| Compound | Symmetry | System | Theory | Remark | Ionization energy [eV] |
|---|---|---|---|---|---|
| Bi2SSeI2 | Pm | sheet, 1 layer | r2SCAN+D3(BJ) | doubtful | 6.33 |